Simulation summary

orthorhombic PtRu5Al6 (space group Cmmm, No. 65)
functional: LDA
remark: doubtful: it includes the strain energy of another functional's geometry
ΔE_f: -0.77 eV per atom

triclinic Mg4CdHgS6 (space group P1, No. 1)
functional: r2SCAN
ΔE_f: -1.27 eV per atom